According to r²SCAN on r²SCAN+rVV10 geometries, the reaction P-O + CH3OH → P-OCH3 + H-O of one molecule with one P-O bond in borophosphosilicate glass with three B and two P to 14 Si (modelled as Si28B6P4O75) (at one 1.56 Å bond picked for a low transition state, with the attacked P bonded to 4 O, and the leaving O to 1 P and 1 Si at an angle of 147° to the bond) (remark: the same calculation in r2SCAN+rVV10 missed its lab check on reaction energies; the glass is a bond-switching model) has an energy of reaction from the separated gas molecule and glass, negative when energetically favored of -0.30 eV.
At the optB88-vdW//rev-vdW-DF2 level, the breakdown of surface-bound SiBr2N(CH3)2 to adsorbed N(CH3)2 and SiBr2 fragments on (010)-oriented ScSi (Sc/Si surface termination, unit cell edges c < a < b) (remark: not checked against measurements) shows a reaction energy with each species adsorbed separately of -0.56 eV.
According to rev-vdW-DF2 on r²SCAN+rVV10 geometries, the reaction Si-O + NH3 → Si-NH2 + H-O of one molecule with one Si-O bond in amorphous SiO2 of low density (at one 1.61 Å bond picked as typical, with the attacked Si bonded to 4 O, and the leaving O to 2 Si at an angle of 146° to the bond) (remark: the same calculation in r2SCAN+rVV10 missed its lab check on reaction energies; the glass is a bond-switching model) has an energy of reaction from the separated gas molecule and glass, negative when energetically favored of 0.87 eV.
According to RPBE//rev-vdW-DF2, the reaction HfCp(NH)Cl2* → HfCp(NH)Cl* + Cl* on Hf/N-terminated HfN(100) (remark: this method puts whole depositions too far uphill) has a reaction energy with each species adsorbed separately of -0.46 eV.
According to HSE06-D3(BJ)//r²SCAN+rVV10, the reaction O-H* + O-GaMe2* → (O)2GaMe* + CH4 (later ligand exchange; following O-H* + GaMe3 → O-GaMe2* + CH4; the grafted Ga is bonded to one O and one OH of the surface) on hydroxylated bixbyite In2O3(111), with 3.4 bridging OH per nm² (1.78 nm² cell) (remark: not checked against measurements) has a ΔE_rxn (separated products, best site found) of 0.66 eV.
According to ωB97M-V//r²SCAN+rVV10, the etch step *OH + *OH → *O + H2O(g) (H2O forming from OH and a neighbouring OH; once the site has reacted with 2 HF) on bare monoclinic HfO2(-111) (1.31 nm² cell) (remark: not checked against measurements; the initial surface may have a lower form; the reference surface relaxed to a lower form) has an E_rxn to the adsorbed product state of 1.26 eV.
According to RPBE//rev-vdW-DF2, CHNH2* → CNH2* + H* on Co/Si-terminated CoSi2(110) (remark: not checked against measurements) has a reaction energy with each species adsorbed separately of 0.41 eV.
At the r²SCAN on r²SCAN+rVV10 geometries level, the reaction Si-CH3 + CH3OH → Si-OCH3 + CH4 of one molecule with one Si-CH3 bond in low-k organosilicate glass (SiCOH) with a 1:1 CH3:Si ratio (Si22C22O33H66 supercell) (scission of a representative 1.84 Å bond, with 3 O and 1 C around the attacked silicon and 3 H and 1 Si around the leaving carbon, whose other bonds lie 110°, 111° and 113° from it) (remark: the same calculation in r2SCAN+rVV10 missed its lab check on reaction energies; the glass is a bond-switching model) shows a net reaction energy (zero at infinitely separated molecule and glass, byproduct evolved as free gas, exothermic negative) of -1.20 eV.